Simulation summary

Within DFT-PBE, Al₅Cu₄Ni(010) [No. 8] (t_film = 6.1 Å) (remark: doubtful) is found to have a density of states within about 0.2 eV of the Fermi level of 0.492 states/eV per atom.

Cuᵢ⁰ in β-cristobalite silicon dioxide [No. 122] (O-rich chemical potentials, 24 atoms per supercell, biaxial ε_∥ = +1% in (001)) was studied in DFT-PBE, where its formation energy equals 3.8 eV.

zirconium ruthenium phosphide(001) [No. 62] (t_film = 10.9 Å) was studied in r²SCAN+rVV10, where its computed band gap equals 0.0 eV. As measured, bulk ZrRuP (C37, Pnma) has a band gap of 0 eV (a metal, no gap).

Nᵢ⁰ in Al₄Sr [No. 139] (25-atom supercell, Sr-rich conditions) was studied in MACE-MPA-0 (machine-learned potential), where its formation energy equals -1.1 eV.

Bi_S (site 1 of 2) in ordered HgS₀.₅Se₀.₅ [No. 156] (1 of 8 replaced) was studied in DFT (r2SCAN) (remark: doubtful: the moment doesn't fit the electron count, so bands are partly filled on this k-mesh), where its net spin moment of the cell equals 0.667 μB and its largest spin moment on one atom equals 0.122 μB.

Within PW91, ordered BeSe₀.₂₅S₀.₇₅ [No. 215] (remark: doubtful: it includes the strain energy of another functional's geometry) is found to have an energy of mixing from BeSe and BeS in the F-43m structure of 12.32 meV/atom.

A 2D sheet of boron nitride [No. 187] (1L) was studied in vdW-DF-cx, where its electron affinity equals 1.8 eV. In experiments on BN (cubic, F-43m), the electron affinity is -0.3 eV.

Zn₃Mn(0001) [No. 194] (t_film = 6.5 Å) was studied in DFT-PBE (remark: doubtful), where its density of states within about 0.2 eV of the Fermi level equals 0.429 states/eV per atom and its spin polarisation near the Fermi level equals -12.01 %.